First-principles data

According to HSE, alpha-germanium telluride has a density-of-states mass of the holes in HSE06 of 0.83 mₑ, a complexity factor of the holes in HSE06 of 8.4, a hole mass in HSE06, in the lightest direction of 0.18 mₑ, a hole mass in HSE06, in the heaviest direction of 0.25 mₑ, a least vertical distance from the holes' band to the next, near its edge, in HSE06 of 1.54 eV and an assured complexity factor of the holes in HSE06 of 8.4. At the HSE06 with spin-orbit coupling where it matters, at 300 K level, NaLiCa$_4$Sb$_2$O$_2$ (Pmm2) shows a density-of-states mass of the holes in HSE06 of 0.80 mₑ and a density-of-states mass of the electrons in HSE06 of 0.56 mₑ. According to HSE06 with spin-orbit coupling where it matters, at 300 K, InI (indium(I) iodide) (Fm$\bar{3}$m) has a density-of-states mass of the holes in HSE06 of 0.58 mₑ. At the HSE06 with spin-orbit coupling where it matters, at 300 K level, ZrNb$_2$WO$_4$(AsO$_4$)$_4$ (P4) (carriers: holes) shows a density-of-states mass of the holes in HSE06 of 4.50 mₑ. According to HSE06 with spin-orbit coupling where it matters, at 300 K, Be3P2 (Cmmm) (carriers: holes) has a density-of-states mass of the holes in HSE06 of 0.67 mₑ. According to HSE, infinite-layer SrCuO$_2$ (P4/mmm) (remark: without spin-orbit coupling) has a density-of-states mass of the holes in HSE06 of 4.33 mₑ, a complexity factor of the holes in HSE06 of 16.9, a hole mass in HSE06, in the lightest direction of 0.44 mₑ, a least vertical distance from the holes' band to the next, near its edge, in HSE06 of 0.82 eV, an assured complexity factor of the holes in HSE06 of 16.9 and an assured density-of-states mass of the holes in HSE06 of 4.33 mₑ. At the HSE06 with spin-orbit coupling where it matters, at 300 K level, Cs$_2$KTlF$_6$ (Fm$\bar{3}$m) shows a density-of-states mass of the holes in HSE06 of 18.05 mₑ. At the HSE06 with spin-orbit coupling where it matters, at 300 K level, Cd$_2$Zn$_3$InGa$_4$As$_5$S$_5$ (Pm) shows a density-of-states mass of the holes in HSE06 of 0.60 mₑ.